DFT results

At the r2SCAN level, a free-standing 0.56 nm diameter [111] nanowire of Au (space group Fm-3m) (10 atoms per repeat) (remark: not checked against measurements; partly reconstructed from the ideal cut) shows an energy per atom relative to the bulk crystal at 0 K of 0.911 eV/atom and an excess energy per unit nominal surface area at 0 K of 1.16 J/m².

According to LAK on r²SCAN geometries, an O atom (neighbours In at 2.04 Å (which has 4 O), Zn at 2.13 Å (5 O), Zn at 2.14 Å (5 O), Zn at 2.15 Å (4 O); 2.78 Å from the defect) at an O vacancy holding one H (charge +1; as H on metal; the missing O was bonded to 1 In and 3 Zn; nearest metals In at 1.9 Å, Zn at 2.0 Å, Zn at 2.0 Å, Zn at 2.3 Å and Zn at 3.4 Å) in In-Zn-O in the amorphous phase (In:Zn at. ratio 1:3) (remark: such values missed their lab check; a learned potential made the glass; includes a lasting rearrangement of the glass) has a ¹⁷O quadrupolar coupling constant C_Q of 2.93 MHz and an EFG asymmetry parameter η of 0.72.